Simulation summary

Formula  Symmetry  Functional  Result
orthorhombic Ca3Au3In  Pnma  r2SCAN  mean Ca Bader volume 14.5 Å^3; mean Au Bader volume 33.2 Å^3; mean In Bader volume 27.7 Å^3
Sc4PtGeO  Cmcm  r2SCAN  mean Sc Bader volume 11.3 Å^3; mean Pt Bader volume 35.6 Å^3; mean Ge Bader volume 32.8 Å^3; mean O Bader volume 11.6 Å^3
tetragonal ZrFePt6  P4/mmm  r2SCAN  mean Zr Bader volume 11.2 Å^3; mean Fe Bader volume 9.8 Å^3; mean Pt Bader volume 17.1 Å^3
ZrMn6GaGe5  P-6m2  r2SCAN  mean Zr Bader volume 14.3 Å^3; mean Mn Bader volume 11.6 Å^3; mean Ga Bader volume 15.7 Å^3; mean Ge Bader volume 17.0 Å^3
Tl2(SeH)I  P21/m  r²SCAN+rVV10  mean Tl Bader volume 30.6 Å^3; mean H Bader volume 6.7 Å^3; mean Se Bader volume 31.9 Å^3; mean I Bader volume 45.9 Å^3
triclinic C26H22N6S8  P-1  r²SCAN+rVV10  mean C Bader volume 9.5 Å^3; mean H Bader volume 6.5 Å^3; mean N Bader volume 18.3 Å^3; mean S Bader volume 25.8 Å^3
YSc2RhPd2Sn3  Amm2  r2SCAN  mean Y Bader volume 14.9 Å^3; mean Sc Bader volume 11.7 Å^3; mean Rh Bader volume 20.7 Å^3; mean Pd Bader volume 24.9 Å^3; mean Sn Bader volume 23.5 Å^3
orthorhombic HoAu  Cmcm  r2SCAN  mean Ho Bader volume 16.8 Å^3; mean Au Bader volume 29.5 Å^3
Y5Ga2  C2/c  r2SCAN  mean Y Bader volume 23.7 Å^3; mean Ga Bader volume 40.6 Å^3
Ba2PdZn3Ga4  P-4m2  r2SCAN  mean Ba Bader volume 26.0 Å^3; mean Pd Bader volume 22.8 Å^3; mean Zn Bader volume 19.5 Å^3; mean Ga Bader volume 21.3 Å^3
trigonal YbMg2Sb2  P-3m1  r²SCAN+rVV10  mean Yb Bader volume 18.7 Å^3; mean Mg Bader volume 7.5 Å^3; mean Sb Bader volume 51.9 Å^3
B19 TiAu  -  r2SCAN  mean Ti Bader volume 11.0 Å^3; mean Au Bader volume 22.7 Å^3
orthorhombic C14H16CuN6S2  Cmc21  r²SCAN+rVV10  mean Cu Bader volume 10.4 Å^3; mean C Bader volume 10.5 Å^3; mean N Bader volume 14.5 Å^3; mean H Bader volume 6.2 Å^3; mean S Bader volume 29.3 Å^3
monoclinic AgGaO(SeO4)  C2/c  r2SCAN  mean Ag Bader volume 17.4 Å^3; mean Ga Bader volume 7.6 Å^3; mean Se Bader volume 8.0 Å^3; mean O Bader volume 13.1 Å^3
tetragonal LiLaSb2  P4/nmm  r²SCAN+rVV10  mean Li Bader volume 3.8 Å^3; mean La Bader volume 23.9 Å^3; mean Sb Bader volume 39.2 Å^3
rhombohedral Y6PaO12  R-3  r2SCAN  mean Y Bader volume 12.5 Å^3; mean Pa Bader volume 15.9 Å^3; mean O Bader volume 14.9 Å^3
tetragonal Cu9ZnAl2  P4/mmm  r2SCAN  mean Cu Bader volume 13.1 Å^3; mean Zn Bader volume 11.7 Å^3; mean Al Bader volume 7.2 Å^3
tetragonal Sc5Mg4Rh  P4/mmm  r2SCAN  mean Sc Bader volume 16.7 Å^3; mean Mg Bader volume 25.7 Å^3; mean Rh Bader volume 32.5 Å^3
CsAgCmSe3  Cmcm  r²SCAN+rVV10  mean Cs Bader volume 36.8 Å^3; mean Ag Bader volume 20.7 Å^3; mean atomic basin volume of curium from Bader analysis 19.9 Å^3; mean Se Bader volume 34.6 Å^3
orthorhombic CsPSeS2  Immm  r²SCAN+rVV10  mean Cs Bader volume 36.1 Å^3; mean P Bader volume 11.9 Å^3; mean Se Bader volume 32.1 Å^3; mean S Bader volume 35.0 Å^3
monoclinic C20H10Br2O5  Cc  r²SCAN+rVV10  mean C Bader volume 10.3 Å^3; mean H Bader volume 6.2 Å^3; mean O Bader volume 14.9 Å^3; mean Br Bader volume 35.4 Å^3
monoclinic C7H7CaNO6  C2/c  r²SCAN+rVV10  mean Ca Bader volume 12.0 Å^3; mean C Bader volume 8.4 Å^3; mean O Bader volume 18.1 Å^3; mean N Bader volume 15.1 Å^3; mean H Bader volume 3.3 Å^3
orthorhombic URu2Al10  Cmcm  r2SCAN  mean U Bader volume 22.2 Å^3; mean Ru Bader volume 36.0 Å^3; mean Al Bader volume 11.5 Å^3
orthorhombic La2Rh2AuSi3  Amm2  r2SCAN  mean La Bader volume 20.8 Å^3; mean Rh Bader volume 19.3 Å^3; mean Au Bader volume 26.2 Å^3; mean Si Bader volume 16.5 Å^3